{"compound": "β-Si3N4", "space_group": "P63/m", "system": "Ge on N's site, charge +3, on the N site with 3 Si at 1.73 to 1.74 Å, atom: N with 4 Si at 1.85 to 1.87 Å, 4.5 Å from the defect", "method": "r2SCAN meta-GGA", "remark": "the vacancy's electrons may be shared out unevenly", "ground-state q_Bader(N) [e]": -2.36, "N Bader charge variation ΔQ with respect to the perfect lattice [e]": -0.03}